We ran r²SCAN on cubic Li₂O in Fm-3m, no. 225 (+0.5% strain applied along the [001] axis) and found that its computed VBM–CBM gap is 5.71 eV. As measured, unstrained Li2O (Fm-3m) has a band gap of 8.0 eV (single crystal).
We ran HSE on trigonal silver fulminate (AgNCO) in R-3, no. 148 (under 4 GPa pressure) and found that its computed VBM–CBM gap is 4.37 eV.
When monoclinic CuHg₂GaTeS₃ in Cm, no. 8 is calculated with GGA-PBEsol, the computed VBM–CBM gap is 0.00 eV.
When monoclinic ordered Si₀.₅Ge₂.₅N₄ in Cc, no. 9 is calculated with r²SCAN, the computed VBM–CBM gap is 3.29 eV.
We ran HISS on tetragonal Cu₃AgCl₄ in I-42m, no. 121 and found that its computed VBM–CBM gap is 2.90 eV.
When monoclinic Sr₂AgAuO₄ in C2/m, no. 12 ((100) plane strained biaxially by +1%, remaining dimensions unchanged) is calculated with HSE, the computed VBM–CBM gap is 1.94 eV.
We ran TASK on orthorhombic ordered RbAuSe₀.₅S₀.₅ in Amm2, no. 38 and found that its computed VBM–CBM gap is 3.25 eV.
We ran HSE on hexagonal RbBrF₂ in P6₃/mmc, no. 194 and found that its computed VBM–CBM gap is 4.63 eV.
When monoclinic Ta₂WCN₂ in Cm, no. 8 is calculated with HSE, the computed VBM–CBM gap is 0.00 eV.
When orthorhombic ZnSbSe in Pmn2₁, no. 31 is calculated with HSE, the computed VBM–CBM gap is 0.00 eV.
When trigonal KNaSbH in P3m1, no. 156 is calculated with HISS, the computed VBM–CBM gap is 1.69 eV.
We ran HSE06+D3 on rhombohedral CaAgSeBr in R-3m, no. 166 (in the CaAgSeI lattice) and found that its computed VBM–CBM gap is 2.64 eV.
When monoclinic AlSiTe₃ in C2/m, no. 12 is calculated with HSE, the computed VBM–CBM gap is 1.68 eV.
We ran r²SCAN on monoclinic GaAlIn₃BAs₆ in Cm, no. 8 and found that its computed VBM–CBM gap is 0.24 eV.
When orthorhombic Sb2Se3 in Pnma (-1% uniaxial strain along [001]) is calculated with HSE06+D3, the computed VBM–CBM gap is 1.37 eV. In the lab, unstrained Sb2Se3 (orthorhombic, Pnma) shows a band gap of 1.2 eV.
We ran PBEsol+DMFT on tetragonal CaTi₂Cu₃ in P4/mmm, no. 123 (in the CaTi₂Ir₃ lattice) and found that its computed VBM–CBM gap is 0.00 eV.
We ran HSE on monoclinic ordered Cs₀.₅Rb₀.₅KAuP in Pm, no. 6 and found that its computed VBM–CBM gap is 1.44 eV.
When cubic CuGaC₄N₄ in P-43m, no. 215 (+1.5% axial strain along [111] at fixed cross-section) is calculated with GGA-PBEsol, the computed VBM–CBM gap is 3.19 eV.
We ran GGA-PBEsol on tetragonal ordered Cs₀.₂₅K₀.₂₅Rb₀.₅MgP in I4mm, no. 107 (+2% isotropic strain within the (100) plane) and found that its computed VBM–CBM gap is 1.41 eV.
When monoclinic Zr₂PS₂ in C2/m, no. 12 is calculated with rVV10, the computed VBM–CBM gap is 0.00 eV.
We ran HISS on YGaSe2 in Pm (on the lattice of LaGaSe2) and found that its computed VBM–CBM gap is 1.25 eV.
When SrSe3 in P-421m is calculated with DD-r2SCANH, the computed VBM–CBM gap is 2.08 eV.
We ran GGA-PBEsol on rhombohedral ordered Mg₀.₅Cd₀.₅Te in R3m, no. 160 (-1% strain applied along the [0001] axis) and found that its computed VBM–CBM gap is 1.28 eV.
When zinc-blende Si₀.₅Ge₀.₅ is calculated with HSE, the computed VBM–CBM gap is 1.17 eV. In experiments on Si0.5Ge0.5 (alloy, amorphous), the optical gap is 1.43 eV (film, hydrogenated a-Si,Ge:H, about 50 at.% Ge, magnetron sputtered, Tauc plot).